Formula & Case & Functional & CN_eff(Sn) & Average first-shell bond length of Sn [Å] & CN_eff(Zr) & Average first-shell bond length of Zr [Å] & CN_eff(O) & Average first-shell bond length of O [Å] \\
\hline
polar orthorhombic (Pca21) ZrO2 with Sn on 6.25% of the cation sites & (001) layer biaxially strained by 0%, one Zr30Sn2O64 quasirandom cell, no configurational averaging & r²SCAN+rVV10 & 6.4 & 2.112 & 6.7 & 2.146 & 3.4 & 2.143 \\